Task: estimate the DFT-r2SCAN result for Ba2SrFe3O9 [P-3m1] (+0.75% shear strain between [11-20] and [1-100]) (remark: doubtful: the cell's symmetry or starting geometry may have kept it from a lower structure).
Answer: density of states within about 0.4 eV of the Fermi level 0.158 states/eV per atom and energy relative to the unstrained cell 0.215 meV/atom

Task: estimate the DFT-r2SCAN result for La4WSe2S [Fmmm, No. 69].
Answer: density of states within about 0.4 eV of the Fermi level 0.731 states/eV per atom

Q: What does r²SCAN+SOC give for Ba5ZnCd5 [Amm2, No. 38] (under biaxial strain of +2% in the (001) plane)?
A: The density of states within about 0.4 eV of the Fermi level is 0.866 states/eV per atom.

Q: What does DFT-r2SCAN give for NbW3Ni4Ge4 [Pm, No. 6] (under biaxial strain of +0.75% in the (001) plane)?
A: The density of states within about 0.4 eV of the Fermi level is 0.434 states/eV per atom, the energy relative to the unstrained cell is 1.642 meV/atom and the mean in-plane stress, positive in tension is 2.532 GPa.

Task: estimate the DFT-PBEsol result for Nb15Co [Cmmm, No. 65].
Answer: density of states within about 0.4 eV of the Fermi level 1.187 states/eV per atom

Q: What does DFT-PBEsol give for Mn2IrCo2PdAl2 [Imma, No. 74]?
A: The density of states within about 0.4 eV of the Fermi level is 0.451 states/eV per atom, the spin polarisation near the Fermi level is 40.92 %, the largest spin moment on one atom is 3.240 μB and the energy relative to the P-4m2 order is 34.34 meV/atom.

Q: What does DFT-r2SCAN give for In5AlN3As3 [P3m1, No. 156] (applied [0001]–[11-20] shear of +1.5%)?
A: The density of states within about 0.4 eV of the Fermi level is 0.078 states/eV per atom, the energy relative to the unstrained cell is 0.402 meV/atom and the shear stress is 0.415 GPa.

Q: What does r²SCAN+rVV10 give for Tl-2212 (Ba2CaCu2Tl2O8)?
A: The density of states within about 0.4 eV of the Fermi level is 0.139 states/eV per atom.

Q: What does r²SCAN+D3(BJ) give for V2Sn3Se10 [C2/m, No. 12]?
A: The density of states within about 0.4 eV of the Fermi level is 0.390 states/eV per atom, the spin polarisation near the Fermi level is 61.53 % and the largest spin moment on one atom is 1.365 μB.

Task: estimate the DFT-HSE06 result for Nb3MoCu2Al6 [P3m1].
Answer: density of states within about 0.4 eV of the Fermi level 0.234 states/eV per atom

Q: What does DFT-PBEsol give for CoRh6Pt [P4/mmm, No. 123]?
A: The density of states within about 0.4 eV of the Fermi level is 1.424 states/eV per atom and the largest spin moment on one atom is 1.686 μB.

Q: What does DFT-PBEsol give for Pd7AuAl8 [Cm, No. 8]?
A: The density of states within about 0.4 eV of the Fermi level is 0.374 states/eV per atom.

Task: estimate the DFT-PBEsol result for CrInTe4 [P2/m, No. 10] (-3% [010] uniaxial strain).
Answer: density of states within about 0.4 eV of the Fermi level 0.507 states/eV per atom, largest spin moment on one atom 2.530 μB and uniaxial stress, positive in tension -1.272 GPa

Q: What does optPBE-vdW give for Pd3Ni3Ag2AuSn6 [R3, No. 146] (under biaxial strain of -1% in the (10-10) plane)?
A: The density of states within about 0.4 eV of the Fermi level is 0.367 states/eV per atom.

Q: What does DFT-r2SCAN give for V5Pd7 [C2/m]?
A: The density of states within about 0.4 eV of the Fermi level is 0.927 states/eV per atom.

Q: What does revTPSS give for AlBNAs [P3m1]?
A: The density of states within about 0.4 eV of the Fermi level is 0.132 states/eV per atom.

Task: estimate the DFT-PBEsol result for NbSn2PtTe7Se [Pm] (-2.25% uniaxial strain along [001]).
Answer: density of states within about 0.4 eV of the Fermi level 0.556 states/eV per atom, energy relative to the unstrained cell 2.754 meV/atom and uniaxial stress, positive in tension -1.349 GPa

Task: estimate the HSE12 result for Cd2Ga2Sn3 [C2/c, No. 15] (P-1 chemical order, 75% hetero-pairs).
Answer: density of states within about 0.4 eV of the Fermi level 0.369 states/eV per atom

Task: estimate the DFT-PBEsol result for Fe5Al6 [Immm] (+1% biaxial strain in the (010) plane).
Answer: density of states within about 0.4 eV of the Fermi level 0.916 states/eV per atom, spin polarisation near the Fermi level -44.13 %, largest spin moment on one atom 1.743 μB, energy relative to the unstrained cell 2.009 meV/atom and mean in-plane stress, positive in tension 2.236 GPa

Q: What does TM give for Mo2IrNiSi2 [F-43m, No. 216] (P = 2 GPa)?
A: The density of states within about 0.4 eV of the Fermi level is 0.942 states/eV per atom.

Task: estimate the optB88-vdW result for NbMoWReSe8 [Pmm2, No. 25].
Answer: density of states within about 0.4 eV of the Fermi level 0.443 states/eV per atom

Task: estimate the HSE06+D3(BJ) result for ZrNbSn2S8 [Pm].
Answer: density of states within about 0.4 eV of the Fermi level 0.150 states/eV per atom

Q: What does DFT-HSE06 give for CdGd3O [R-3m, No. 166]?
A: The density of states within about 0.4 eV of the Fermi level is 0.504 states/eV per atom and the largest spin moment on one atom is 7.109 μB.

Task: estimate the DFT-PBEsol result for Mg2CdCu4O7 [R3m].
Answer: density of states within about 0.4 eV of the Fermi level 0.704 states/eV per atom